Relaxed structures from a DFT study of interstitial Cu at the intrinsic stacking fault on (111) in ZnS (F-43m)

They can include metastable forms and reference structures, such as a clean host or a free molecule. Learned potentials proposed many of the starting structures, and made any amorphous part.

A guest at one site (CuS96Zn96, charge +1), relaxed in r2SCAN:
193
Lattice="11.4345 -6.6017 0 0 13.2034 0 0 0 24.9151" pbc="T T T"
S 5.72 -3.302 2.321
S 9.528 -3.297 2.32
S 0.001 0.001 2.321
S 3.812 0 2.32
S 7.621 0.003 2.316
S 1.906 3.301 2.32
S 5.725 3.305 2.313
S 9.534 3.303 2.319
S 0 6.604 2.321
S 3.813 6.599 2.316
S 7.628 6.605 2.319
S 1.908 9.9 2.32
Zn 7.625 -4.4 3.089
Zn 11.431 -4.399 3.077
Zn 5.719 -1.101 3.081
Zn 9.526 -1.095 3.08
Zn 3.821 2.206 3.066
Zn 7.629 2.203 3.08
Zn 1.906 5.504 3.081
Zn 5.722 5.505 3.08
Zn 9.53 5.502 3.088
Zn 0.002 8.804 3.089
Zn 3.814 8.798 3.08
Zn 1.906 12.099 3.077
S 7.629 -4.399 5.431
S 11.43 -4.397 5.426
S 5.718 -1.103 5.425
S 9.519 -1.092 5.421
S 3.839 2.216 5.413
S 7.634 2.207 5.42
S 1.904 5.503 5.425
S 5.728 5.508 5.42
S 9.53 5.502 5.431
S 0.004 8.806 5.431
S 3.814 8.79 5.421
S 1.907 12.098 5.426
Zn 1.93 1.114 6.077
Zn 7.624 -2.202 6.197
Zn 11.423 -2.188 6.166
Zn 5.74 1.099 6.173
Zn 9.534 1.106 6.196
Zn 3.821 4.421 6.173
Zn 7.625 4.402 6.199
Zn 11.429 4.402 6.201
Zn 1.905 7.703 6.197
Zn 5.724 7.704 6.196
Zn 9.526 7.697 6.201
Zn 3.816 10.987 6.166
S 7.613 -2.199 8.539
S 11.367 -2.168 8.517
S 1.889 1.091 8.479
S 5.746 1.103 8.521
S 9.524 1.111 8.537
S 3.828 4.425 8.521
S 7.614 4.396 8.54
S 11.426 4.399 8.545
S 1.902 7.693 8.539
S 5.725 7.692 8.537
S 9.523 7.696 8.545
S 3.806 10.928 8.517
Zn 3.928 -0.126 9.2
Zn 1.855 3.465 9.2
Zn 9.495 -3.318 9.331
Zn 7.644 -0.006 9.331
Zn 11.421 0.029 9.328
Zn 5.718 3.301 9.33
Zn 9.516 3.303 9.329
Zn 3.816 6.623 9.33
Zn 7.619 6.59 9.329
Zn 11.411 6.588 9.321
Zn 1.874 9.882 9.331
Zn 5.736 9.876 9.328
Cu 2.678 1.546 10.524
S 9.506 -3.318 11.665
S 3.838 -0.006 11.692
S 7.626 -0.004 11.666
S 11.431 -0.005 11.664
S 1.914 3.327 11.692
S 5.71 3.297 11.667
S 9.516 3.294 11.666
S 3.809 6.607 11.666
S 7.61 6.594 11.666
S 11.412 6.589 11.681
S 1.879 9.892 11.665
S 5.711 9.902 11.664
Zn 7.61 -2.199 12.467
Zn 11.362 -2.187 12.463
Zn 5.755 1.113 12.487
Zn 9.527 1.098 12.464
Zn 3.841 4.427 12.487
Zn 7.621 4.4 12.465
Zn 11.409 4.378 12.476
Zn 1.901 7.69 12.467
Zn 5.714 7.702 12.464
Zn 9.496 7.692 12.476
Zn 3.787 10.934 12.463
Zn 1.777 1.026 12.703
S 7.622 -2.201 14.794
S 11.432 -2.202 14.786
S 5.723 1.102 14.808
S 9.529 1.099 14.792
S 3.816 4.406 14.808
S 7.621 4.4 14.793
S 11.43 4.399 14.802
S 1.905 7.702 14.794
S 5.716 7.703 14.792
S 9.525 7.699 14.802
S 3.809 11.001 14.786
S 1.9 1.097 14.929
Zn 9.525 -3.302 15.586
Zn 3.849 -0.023 15.612
Zn 7.632 -0.004 15.589
Zn 11.433 0.003 15.581
Zn 1.905 3.345 15.612
Zn 5.723 3.304 15.596
Zn 9.521 3.296 15.585
Zn 3.812 6.611 15.589
Zn 7.615 6.598 15.585
Zn 11.391 6.577 15.632
Zn 1.903 9.9 15.586
Zn 5.72 9.9 15.581
S 5.717 -3.301 17.905
S 9.528 -3.301 17.908
S 3.817 -0.006 17.927
S 7.625 -0.002 17.912
S 1.903 3.308 17.927
S 5.717 3.301 17.916
S 9.525 3.299 17.909
S 0 6.601 17.905
S 3.81 6.604 17.912
S 7.62 6.6 17.909
S 11.425 6.596 17.942
S 1.905 9.902 17.908
Zn 11.429 -4.398 18.7
Zn 5.725 -1.106 18.7
Zn 9.531 -1.1 18.692
Zn 3.812 2.201 18.696
Zn 7.623 2.198 18.694
Zn 11.432 2.2 18.689
Zn 1.905 5.511 18.7
Zn 5.714 5.503 18.694
Zn 9.515 5.493 18.705
Zn 3.812 8.804 18.692
Zn 7.621 8.801 18.689
Zn 1.906 12.097 18.7
S 7.623 -4.401 21.017
S 1.907 -1.102 21.026
S 5.72 -1.102 21.025
S 9.53 -1.1 21.019
S -0.001 2.202 21.026
S 3.811 2.2 21.022
S 7.622 2.2 21.021
S 1.905 5.505 21.025
S 5.716 5.502 21.021
S 9.525 5.499 21.028
S 0 8.803 21.017
S 3.812 8.803 21.019
Zn 9.527 -5.501 21.797
Zn 3.813 -2.202 21.798
Zn 7.626 -2.202 21.796
Zn 1.905 1.1 21.798
Zn 5.717 1.099 21.795
Zn 9.529 1.101 21.794
Zn 0 4.403 21.798
Zn 3.811 4.402 21.795
Zn 7.619 4.399 21.798
Zn 1.906 7.706 21.796
Zn 5.718 7.703 21.794
Zn -0.001 11.001 21.797
S 9.53 -5.5 24.129
S 3.813 -2.201 24.13
S 7.624 -2.201 24.128
S 1.906 1.101 24.13
S 5.717 1.101 24.127
S 9.53 1.101 24.127
S 0 4.403 24.13
S 3.812 4.401 24.127
S 7.625 4.402 24.129
S 1.906 7.703 24.128
S 5.719 7.702 24.127
S 0.001 11.003 24.129
Zn 5.72 -3.301 24.898
Zn 9.529 -3.3 24.897
Zn 0 0 24.898
Zn 3.812 0 24.897
Zn 7.623 0.001 24.894
Zn 1.906 3.302 24.897
Zn 5.719 3.302 24.892
Zn 9.53 3.302 24.897
Zn 0.001 6.604 24.898
Zn 3.812 6.602 24.894
Zn 7.624 6.603 24.897
Zn 1.907 9.903 24.897

A guest at one site (CuS96Zn96, charge +1), relaxed in r2SCAN:
193
Lattice="11.4345 -6.6017 0 0 13.2034 0 0 0 24.9151" pbc="T T T"
Zn 9.521 -3.303 0.002
Zn 3.811 -0.074 0.046
Zn 7.697 -0.043 0.026
Zn 11.432 0.006 0.002
Zn 1.841 3.338 0.046
Zn 5.78 3.338 0.046
Zn 9.535 3.299 0.002
Zn 7.624 6.608 0.002
Zn 11.359 6.558 0.026
Zn 3.811 6.69 0.027
Zn 1.9 9.898 0.002
Zn 5.722 9.898 0.002
S 9.526 -3.299 2.325
S 0.001 0.001 2.334
S 3.811 -0.002 2.344
S 7.621 0.001 2.334
S 11.431 0.001 2.325
S 1.903 3.302 2.345
S 5.718 3.302 2.345
S 9.53 3.302 2.325
S 3.811 6.6 2.334
S 7.625 6.603 2.325
S 1.905 9.9 2.325
S 5.716 9.9 2.325
Zn 7.622 -4.401 3.116
Zn 11.423 -4.399 3.122
Zn 5.721 -1.111 3.122
Zn 9.531 -1.102 3.12
Zn 3.811 2.2 3.124
Zn 7.634 2.202 3.122
Zn 1.898 5.51 3.122
Zn 5.724 5.51 3.122
Zn 9.525 5.499 3.12
Zn -0.001 8.802 3.116
Zn 3.811 8.806 3.12
Zn 1.901 12.092 3.122
S 7.622 -4.401 5.439
S 11.433 -4.402 5.443
S 5.717 -1.101 5.443
S 9.528 -1.101 5.441
S 3.811 2.2 5.443
S 7.624 2.2 5.443
S 1.905 5.502 5.443
S 5.717 5.502 5.443
S 9.528 5.501 5.442
S -0.001 8.802 5.439
S 3.811 8.802 5.442
S 1.904 12.102 5.443
Zn 3.811 -2.201 6.225
Zn 7.624 -2.202 6.224
Zn 1.904 1.099 6.225
Zn 5.718 1.099 6.225
Zn 9.53 1.1 6.224
Zn -0.001 4.401 6.225
Zn 3.811 4.402 6.225
Zn 7.623 4.401 6.225
Zn 11.433 4.399 6.225
Zn 1.904 7.704 6.225
Zn 5.717 7.704 6.224
Zn 9.526 7.702 6.224
S 9.528 -5.502 8.551
S 3.811 -2.201 8.551
S 7.623 -2.201 8.551
S 1.905 1.1 8.551
S 5.717 1.1 8.551
S 9.528 1.1 8.551
S 0 4.401 8.551
S 3.811 4.401 8.551
S 7.622 4.401 8.551
S 1.905 7.702 8.551
S 5.717 7.702 8.551
S -0.001 11.003 8.551
Zn 5.717 -3.301 9.332
Zn 9.528 -3.301 9.332
Zn -0.001 0 9.332
Zn 3.811 0 9.332
Zn 7.623 0 9.332
Zn 1.905 3.301 9.333
Zn 5.717 3.301 9.332
Zn 9.528 3.3 9.332
Zn 0 6.602 9.332
Zn 3.811 6.602 9.332
Zn 7.622 6.602 9.332
Zn 1.905 9.902 9.332
S 5.717 -3.301 11.667
S 9.528 -3.301 11.667
S 0 0 11.668
S 3.811 0 11.668
S 7.622 0 11.668
S 1.905 3.301 11.668
S 5.717 3.301 11.668
S 9.529 3.301 11.667
S -0.001 6.602 11.667
S 3.811 6.601 11.668
S 7.623 6.602 11.667
S 1.905 9.902 11.667
Zn 9.528 -5.502 12.445
Zn 3.811 -2.202 12.444
Zn 7.622 -2.201 12.445
Zn 11.433 -2.2 12.444
Zn 1.905 1.1 12.445
Zn 5.717 1.1 12.445
Zn 9.528 1.1 12.445
Zn 3.811 4.401 12.445
Zn 7.623 4.401 12.444
Zn 1.905 7.701 12.445
Zn 5.717 7.701 12.445
Zn 0 11.003 12.445
S 9.529 -5.501 14.785
S 7.622 -2.201 14.785
S 11.432 -2.2 14.785
S 1.906 1.1 14.787
S 5.717 1.1 14.787
S 9.528 1.101 14.785
S 3.811 4.401 14.787
S 7.625 4.402 14.784
S 1.905 7.701 14.785
S 5.717 7.701 14.785
S 0.001 11.003 14.785
S 3.811 11 14.785
Zn 3.811 -0.005 15.546
Zn 1.901 3.303 15.546
Zn 5.721 3.303 15.546
Zn 9.527 -3.301 15.552
Zn 7.624 -0.001 15.552
Zn 11.433 0.001 15.552
Zn 9.53 3.301 15.552
Zn 3.811 6.603 15.552
Zn 7.624 6.603 15.552
Zn 11.433 6.601 15.552
Zn 1.905 9.901 15.552
Zn 5.718 9.901 15.552
S 9.525 -3.299 17.893
S 3.811 -0.011 17.894
S 7.624 -0.001 17.894
S 11.431 0.001 17.893
S 1.896 3.306 17.894
S 5.726 3.306 17.894
S 9.531 3.302 17.893
S 3.811 6.603 17.894
S 7.626 6.603 17.893
S 11.433 6.601 17.894
S 1.905 9.899 17.893
S 5.717 9.899 17.893
Zn 3.811 2.201 18.565
Zn 7.623 -4.401 18.662
Zn 11.424 -4.404 18.654
Zn 5.724 -1.108 18.654
Zn 9.529 -1.101 18.662
Zn 7.633 2.197 18.654
Zn 1.903 5.511 18.654
Zn 5.719 5.511 18.654
Zn 9.527 5.501 18.662
Zn 0 8.802 18.662
Zn 3.811 8.803 18.662
Zn 1.898 12.096 18.654
S 7.622 -4.401 21.004
S 11.418 -4.393 21
S 5.718 -1.119 21
S 9.527 -1.1 21.005
S 3.811 2.2 20.985
S 7.639 2.209 21
S 1.89 5.511 21
S 5.732 5.511 21
S 9.53 5.502 21.005
S -0.001 8.802 21.004
S 3.811 8.8 21.005
S 1.904 12.085 21
Zn 1.841 1.063 21.732
Zn 5.781 1.063 21.732
Zn 3.811 4.476 21.732
Zn 7.632 -2.207 21.78
Zn 11.426 -2.196 21.782
Zn 9.538 1.095 21.78
Zn 7.63 4.405 21.782
Zn 11.425 4.395 21.78
Zn 1.904 7.713 21.78
Zn 5.718 7.713 21.78
Zn 9.518 7.697 21.78
Zn 3.811 10.994 21.782
Cu 3.81 2.204 23.337
S 9.524 -5.495 24.118
S 7.619 -2.206 24.118
S 11.417 -2.191 24.118
S 1.888 1.09 24.131
S 5.734 1.09 24.131
S 9.532 1.106 24.118
S 3.811 4.423 24.131
S 7.639 4.411 24.118
S 1.898 7.702 24.118
S 5.724 7.703 24.118
S 0.003 10.997 24.118
S 3.811 10.983 24.118

A guest at one site (CuS96Zn96, charge +1), relaxed in r2SCAN:
193
Lattice="11.4345 -6.6017 0 0 13.2034 0 0 0 24.9151" pbc="T T T"
S 11.43 -6.6 2.32
S 5.709 -3.297 2.319
S 9.518 -3.295 2.313
S 3.807 0.002 2.321
S 7.615 0.004 2.319
S 11.43 -0.002 2.316
S 1.902 3.303 2.32
S 5.715 3.305 2.32
S 9.523 3.301 2.321
S 3.808 6.605 2.321
S 7.621 6.606 2.316
S 1.9 9.901 2.32
Zn 11.422 -4.395 3.066
Zn 5.713 -1.099 3.089
Zn 9.52 -1.096 3.08
Zn 3.812 2.204 3.078
Zn 7.618 2.203 3.089
Zn 11.428 2.197 3.08
Zn 1.902 5.505 3.081
Zn 5.716 5.507 3.08
Zn 9.523 5.502 3.081
Zn 3.806 8.805 3.089
Zn 7.614 8.806 3.08
Zn 1.902 12.1 3.077
S 7.609 -4.394 5.42
S 11.404 -4.384 5.413
S 5.713 -1.098 5.431
S 9.515 -1.093 5.42
S 3.812 2.206 5.426
S 7.614 2.203 5.431
S 11.429 2.189 5.421
S 1.904 5.504 5.425
S 5.724 5.511 5.421
S 9.525 5.5 5.425
S 3.804 8.807 5.431
S 1.901 12.099 5.426
Zn 1.878 1.115 6.078
Zn 3.814 -2.199 6.201
Zn 7.618 -2.198 6.199
Zn 11.422 -2.179 6.173
Zn 5.716 1.096 6.201
Zn 9.519 1.103 6.196
Zn 3.82 4.415 6.166
Zn 7.619 4.401 6.197
Zn 11.426 4.386 6.166
Zn 1.903 7.704 6.197
Zn 5.709 7.708 6.196
Zn 9.503 7.701 6.173
S 3.817 -2.202 8.545
S 7.629 -2.204 8.54
S 11.415 -2.176 8.521
S 1.92 1.091 8.479
S 5.72 1.095 8.545
S 9.518 1.092 8.537
S 3.876 4.435 8.517
S 7.629 4.403 8.54
S 1.906 7.694 8.54
S 5.719 7.714 8.537
S 9.497 7.705 8.521
S 0.002 10.929 8.517
Zn 1.953 3.465 9.199
Zn 11.316 6.477 9.199
Zn 5.727 -3.298 9.329
Zn 9.525 -3.3 9.33
Zn 3.832 -0.013 9.321
Zn 7.624 -0.011 9.329
Zn 11.427 0.022 9.331
Zn 5.748 3.285 9.331
Zn 9.507 3.276 9.328
Zn 3.822 6.632 9.328
Zn 7.599 6.596 9.33
Zn 1.934 9.883 9.331
Cu 1.133 1.546 10.525
S 5.727 -3.307 11.666
S 9.532 -3.304 11.667
S 3.831 -0.012 11.681
S 7.632 -0.006 11.666
S 1.895 3.327 11.692
S 5.737 3.285 11.665
S 9.532 3.302 11.664
S -0.001 6.608 11.666
S 3.812 6.597 11.664
S 7.617 6.598 11.666
S 11.405 6.597 11.692
S 1.929 9.893 11.665
Zn 7.622 -2.201 12.464
Zn 11.401 -2.174 12.487
Zn 5.747 1.091 12.476
Zn 9.529 1.101 12.463
Zn 3.881 4.416 12.463
Zn 7.633 4.404 12.467
Zn 1.907 7.691 12.467
Zn 5.716 7.7 12.463
Zn 9.488 7.716 12.487
Zn 0.021 10.934 12.463
Zn 3.834 10.981 12.476
Zn 2.032 1.025 12.703
S 3.813 -2.202 14.802
S 7.622 -2.201 14.793
S 11.427 -2.195 14.808
S 5.718 1.099 14.802
S 9.527 1.102 14.792
S 3.811 4.401 14.786
S 7.62 4.402 14.794
S 1.903 7.703 14.794
S 5.714 7.701 14.792
S 9.519 7.705 14.808
S -0.001 11.002 14.786
S 1.908 1.098 14.929
Zn 9.52 -3.297 15.596
Zn 3.852 -0.024 15.633
Zn 7.628 -0.003 15.585
Zn 11.43 0.011 15.589
Zn 1.903 3.346 15.612
Zn 5.718 3.301 15.587
Zn 9.523 3.299 15.581
Zn 3.81 6.606 15.581
Zn 7.611 6.599 15.589
Zn 11.394 6.58 15.612
Zn 1.906 9.901 15.587
Zn 5.722 9.898 15.585
S 5.717 -3.302 17.909
S 9.526 -3.3 17.916
S 3.818 -0.005 17.942
S 7.623 -0.001 17.909
S 11.432 0.004 17.911
S 1.905 3.309 17.927
S 5.715 3.302 17.908
S 9.526 3.302 17.905
S 3.809 6.602 17.905
S 7.618 6.601 17.912
S 11.426 6.597 17.927
S 1.903 9.903 17.908
Zn 11.43 -4.4 18.696
Zn 5.728 -1.107 18.705
Zn 9.528 -1.098 18.694
Zn 3.813 2.205 18.7
Zn 7.621 2.2 18.689
Zn 11.43 2.203 18.692
Zn 1.903 5.512 18.7
Zn 5.712 5.502 18.692
Zn 9.517 5.497 18.7
Zn 3.81 8.803 18.689
Zn 7.62 8.8 18.694
Zn 1.902 12.098 18.7
S 11.432 -4.401 21.022
S 5.718 -1.101 21.028
S 9.527 -1.099 21.021
S 3.809 2.203 21.026
S 7.619 2.201 21.017
S 11.431 2.203 21.019
S 1.903 5.506 21.025
S 5.713 5.503 21.019
S 9.523 5.5 21.025
S 3.808 8.804 21.017
S 7.62 8.802 21.021
S 1.902 12.103 21.026
Zn 7.623 -2.202 21.798
Zn 11.432 -2.199 21.795
Zn 1.903 1.101 21.798
Zn 5.716 1.101 21.797
Zn 9.525 1.102 21.795
Zn 3.808 4.404 21.799
Zn 7.616 4.4 21.796
Zn 11.429 4.401 21.799
Zn 1.903 7.707 21.796
Zn 5.713 7.703 21.795
Zn 9.525 7.702 21.795
Zn 3.809 11.002 21.797
S 9.526 -5.5 24.127
S 7.618 -2.199 24.129
S 11.431 -2.2 24.127
S 1.902 1.102 24.13
S 5.713 1.103 24.129
S 9.524 1.102 24.127
S 3.808 4.404 24.13
S 7.618 4.402 24.128
S 11.429 4.402 24.13
S 1.902 7.704 24.128
S 5.713 7.704 24.127
S 3.807 11.004 24.129
Zn 5.712 -3.299 24.898
Zn 9.524 -3.299 24.893
Zn 3.808 0.001 24.898
Zn 7.618 0.002 24.898
Zn 11.43 0.001 24.894
Zn 1.902 3.303 24.897
Zn 5.713 3.303 24.898
Zn 9.523 3.301 24.898
Zn 3.808 6.605 24.898
Zn 7.619 6.604 24.894
Zn 11.43 6.602 24.897
Zn 1.901 9.904 24.898

A guest at one site (CuS96Zn96, charge +1), relaxed in r2SCAN:
193
Lattice="11.4345 -6.6017 0 0 13.2034 0 0 0 24.9151" pbc="T T T"
Cu 1.904 1.099 1.538
S 9.511 -3.291 2.317
S 3.829 -0.01 2.33
S 7.626 0.006 2.317
S 11.427 0 2.317
S 1.906 3.321 2.33
S 5.733 3.311 2.317
S 9.531 3.295 2.317
S 3.818 6.602 2.317
S 7.618 6.608 2.317
S 11.415 6.591 2.331
S 1.905 9.883 2.317
S 5.713 9.897 2.317
Zn 5.792 -1.143 3.141
Zn 9.526 -1.093 3.117
Zn 7.628 2.199 3.117
Zn 11.429 2.196 3.117
Zn 5.718 5.508 3.117
Zn 9.453 5.458 3.141
Zn 1.905 5.588 3.141
Zn 3.816 8.798 3.117
Zn 7.616 8.801 3.117
Zn 11.369 -4.364 3.161
Zn 3.875 2.237 3.161
Zn 1.905 12.029 3.161
S 7.62 -4.399 5.44
S 5.715 -1.099 5.449
S 9.525 -1.099 5.44
S 7.625 2.203 5.44
S 1.905 5.5 5.449
S 5.719 5.503 5.44
S 9.53 5.503 5.449
S 0 8.8 5.44
S 3.81 8.8 5.44
S 11.432 -4.4 5.459
S 3.813 2.202 5.459
S 1.905 12.101 5.459
Zn 7.625 -2.202 6.235
Zn 11.426 -2.191 6.237
Zn 1.905 1.1 6.238
Zn 5.728 1.102 6.237
Zn 9.528 1.101 6.231
Zn 3.818 4.41 6.237
Zn 7.619 4.4 6.235
Zn 11.43 4.391 6.237
Zn 1.905 7.706 6.235
Zn 5.716 7.702 6.231
Zn 9.517 7.704 6.237
Zn 3.815 10.992 6.237
S 9.527 -5.501 8.557
S 3.811 -2.201 8.557
S 7.622 -2.2 8.556
S 11.433 -2.199 8.557
S 1.905 1.101 8.557
S 5.718 1.1 8.557
S 9.528 1.101 8.554
S 3.811 4.403 8.557
S 7.622 4.401 8.556
S 11.433 4.401 8.557
S 1.905 7.702 8.556
S 5.717 7.702 8.554
Zn 5.718 -3.302 9.344
Zn 9.528 -3.3 9.344
Zn 3.812 0 9.344
Zn 7.624 0 9.344
Zn 11.433 0.002 9.344
Zn 1.905 3.303 9.344
Zn 5.717 3.301 9.344
Zn 9.527 3.3 9.344
Zn 3.812 6.604 9.344
Zn 7.62 6.602 9.344
Zn 11.433 6.601 9.344
Zn 1.905 9.902 9.344
S 5.717 -3.301 11.674
S 9.528 -3.301 11.674
S -0.001 0 11.674
S 3.811 0 11.674
S 7.623 0 11.674
S 1.905 3.301 11.674
S 5.716 3.301 11.674
S 9.528 3.301 11.674
S -0.001 6.602 11.674
S 3.811 6.602 11.674
S 7.622 6.602 11.674
S 1.905 9.903 11.674
Zn 9.528 -5.501 12.457
Zn 3.811 -2.2 12.457
Zn 7.622 -2.2 12.457
Zn 1.905 1.101 12.457
Zn 5.717 1.1 12.457
Zn 9.528 1.101 12.457
Zn -0.001 4.402 12.457
Zn 3.811 4.402 12.457
Zn 7.622 4.401 12.457
Zn 1.905 7.702 12.457
Zn 5.717 7.702 12.457
Zn -0.001 11.003 12.457
S 9.528 -5.501 14.792
S 3.811 -2.2 14.792
S 7.622 -2.2 14.792
S 1.905 1.101 14.793
S 5.716 1.1 14.792
S 9.528 1.1 14.792
S 0 4.401 14.792
S 3.811 4.401 14.792
S 7.623 4.402 14.792
S 1.905 7.702 14.792
S 5.717 7.702 14.792
S 0 11.003 14.792
Zn 5.717 -3.301 15.564
Zn 9.528 -3.3 15.563
Zn -0.001 0 15.564
Zn 3.811 0 15.564
Zn 7.622 0 15.564
Zn 1.905 3.301 15.564
Zn 5.717 3.301 15.563
Zn 9.528 3.301 15.564
Zn -0.001 6.602 15.564
Zn 3.811 6.602 15.564
Zn 7.622 6.602 15.564
Zn 1.905 9.902 15.563
S 5.716 -3.3 17.9
S 9.526 -3.299 17.9
S 0 0 17.902
S 3.811 0 17.902
S 7.622 0.001 17.9
S 1.905 3.301 17.902
S 5.719 3.302 17.9
S 9.529 3.301 17.9
S -0.001 6.601 17.9
S 3.811 6.601 17.9
S 7.623 6.603 17.9
S 1.905 9.9 17.9
Zn 7.621 -4.401 18.666
Zn 11.43 -4.399 18.66
Zn 5.718 -1.101 18.666
Zn 9.527 -1.099 18.666
Zn 3.815 2.203 18.66
Zn 7.624 2.201 18.666
Zn 11.433 2.199 18.666
Zn 1.905 5.503 18.666
Zn 5.718 5.503 18.666
Zn 9.527 5.501 18.666
Zn 3.812 8.801 18.666
Zn 1.905 12.099 18.66
S 7.62 -4.399 21.007
S 11.425 -4.396 21.009
S 5.718 -1.101 21.009
S 9.525 -1.098 21.008
S 3.82 2.206 21.009
S 7.625 2.203 21.007
S 1.905 5.503 21.009
S 5.72 5.503 21.008
S 9.527 5.501 21.009
S -0.001 8.799 21.007
S 3.811 8.799 21.008
S 1.905 12.093 21.009
Zn 1.905 1.101 21.68
Zn 7.624 -2.201 21.776
Zn 11.432 -2.19 21.769
Zn 5.727 1.098 21.769
Zn 9.528 1.101 21.777
Zn 3.813 4.412 21.769
Zn 7.621 4.401 21.777
Zn 11.426 4.394 21.768
Zn 1.905 7.704 21.777
Zn 5.717 7.702 21.777
Zn 9.518 7.699 21.769
Zn 3.819 10.996 21.768
S 7.621 -2.2 24.119
S 11.418 -2.191 24.115
S 1.905 1.101 24.1
S 5.733 1.109 24.115
S 9.528 1.1 24.119
S 3.826 4.411 24.115
S 7.624 4.402 24.119
S 11.433 4.383 24.115
S 1.905 7.7 24.119
S 5.717 7.702 24.119
S 9.512 7.71 24.115
S 3.812 10.985 24.115
Zn 3.875 -0.038 24.847
Zn 1.905 3.375 24.847
Zn 11.369 6.564 24.847
Zn 5.726 -3.307 24.895
Zn 9.521 -3.297 24.897
Zn 7.633 -0.005 24.894
Zn 11.433 0.012 24.895
Zn 5.724 3.305 24.897
Zn 9.519 3.294 24.895
Zn 3.812 6.613 24.895
Zn 7.612 6.597 24.895
Zn 1.905 9.894 24.896
